[r²SCAN ΔSCF on r²SCAN+rVV10 geometries] α-cristobalite SiO₂ (101) with silanol number αOH = 4.9 nm⁻² (single silanols), N atom (in C6H18HfN3OZn; bonded to 2 C, Zn and Hf) of the adsorbed product of the step Zn-O-H* + Hf(NMe2)4 → Zn-O-Hf(NMe2)3* + HNMe2 (earlier: ZnMe2 binds at O-H and loses Me as CH4, then H2O replaces the grafted group's Me with OH, releasing CH4), coverage 0.61 per nm² (remark: not checked against measurements; the product may have lower forms): core-level N 1s binding-energy shift (relative to N bonded to 2 C and Hf in gaseous Hf(NMe2)4) = 1.34 eV, initial-state part of the N 1s shift (relative to N bonded to 2 C and Hf in gaseous Hf(NMe2)4) = 1.89 eV, final-state (screening) part of the N 1s shift (relative to N bonded to 2 C and Hf in gaseous Hf(NMe2)4) = -0.55 eV
[r²SCAN ΔSCF] β-Si₃N₄ [P6₃/m], Sb_Si defect, charge -1, atom: N with 2 Si at 1.71 Å and 1 Sb at 2.06 Å, 1.9 Å from the defect (remark: such values missed their lab check): core-level N 1s binding-energy shift (relative to the same site in the perfect crystal) = -1.10 eV, core-level N 1s binding-energy shift (relative to the mean over N's sites in the perfect crystal) = -1.00 eV, initial-state part of the N 1s shift (relative to the same site in the perfect crystal) = -0.70 eV, final-state (screening) part of the N 1s shift (relative to the same site in the perfect crystal) = -0.40 eV